Calculations on Nb3C2S in P63/mmc with r2SCAN yield an interband contribution to ε2 at 0.5 eV of 59, an interband contribution to ε2 at 0.75 eV of 65, an interband contribution to ε2 at 1 eV of 65, an interband contribution to ε2 at 1.25 eV of 55, an interband contribution to ε2 at 1.5 eV of 48 and an interband contribution to ε2 at 2 eV of 23.
Calculations on RuPtGa2 in P4/mmm with r2SCAN yield an interband contribution to ε2 at 3 eV of 13 and an interband contribution to ε2 at 5 eV of 8.3.
With r2SCAN, we obtain for LaMgPt₂Zn₂ in P3̄m1 an interband contribution to ε2 at 3 eV of 13 and an interband contribution to ε2 at 5 eV of 6.4.
With r2SCAN, we obtain for Y₆Al₂CN in Fm3̄m an interband contribution to ε2 at 0.5 eV of 0.00, an interband contribution to ε2 at 0.75 eV of 1.9, an interband contribution to ε2 at 1 eV of 10, an interband contribution to ε2 at 1.25 eV of 14, an interband contribution to ε2 at 1.5 eV of 16 and an interband contribution to ε2 at 2 eV of 23.
With r2SCAN, we obtain for BaCaAu₂Ge₂ in P3̄m1 an interband contribution to ε2 at 0.5 eV of 22, an interband contribution to ε2 at 0.75 eV of 20, an interband contribution to ε2 at 1 eV of 15, an interband contribution to ε2 at 1.25 eV of 19, an interband contribution to ε2 at 1.5 eV of 14 and an interband contribution to ε2 at 2 eV of 14.
Calculations on YPdAuZn in R3m with r2SCAN yield an interband contribution to ε2 at 3 eV of 8.0 and an interband contribution to ε2 at 5 eV of 4.9.
With r2SCAN, we obtain for YbPdCu₄ in F4̄3m an interband contribution to ε2 at 3 eV of 11 and an interband contribution to ε2 at 5 eV of 6.5.
Calculations on Hf₆Cu₇Zn₁₆ in Fm3̄m with r2SCAN yield an interband contribution to ε2 at 3 eV of 10 and an interband contribution to ε2 at 5 eV of 9.7.